Ba₃ZrO₅ (C2/m); r²SCAN; computed smallest direct band-gap energy Eg,dir: 3.44 eV
CuMnBO₃ (P1); r2SCAN+U; magnetic moment: 0.0 Bohr magnetons per atom
Ba₄CuN₃ (C2/m); r²SCAN; computed band gap: 0.6 eV
MgFe₄P₂ (Pnnm), (1 2 0) face; r²SCAN; surface energy σ: 1.8 J/m^2